When the point defect Sb(Ga) in GaInO4Zn (No. 10) (Ga and Zn ordered in rows, charge +1, spin 1/2, about Cs symmetry, nucleus: Zn with 4 O at 1.95 to 2.03 Å, 3.25 Å from the atom with the most spin, mean of 2 alike) is calculated with HSE (remark: this charge is never the stable one; the isotropic part lacks core polarization), the ⁶⁷Zn HFC tensor eigenvalue of least magnitude is 5.65 MHz, the principal component of A(⁶⁷Zn) with the second-largest absolute value is 5.82 MHz and the largest-magnitude principal value of the ⁶⁷Zn hyperfine tensor is 6.36 MHz.

We ran HSE on N on O's site next to a vacancy of O in wurtzite ZnO (P63mc) (charge +2, spin 1/2, about Cs symmetry, nucleus: Zn with 1 N at 1.88 Å and 2 O at 1.89 Å, 1.88 Å from the atom with the most spin) (remark: the isotropic part lacks core polarization) and found that its ⁶⁷Zn HFC tensor eigenvalue of least magnitude is -32.8 MHz, its principal component of A(⁶⁷Zn) with the second-largest absolute value is -33.5 MHz and its largest-magnitude principal value of the ⁶⁷Zn hyperfine tensor is -43.3 MHz.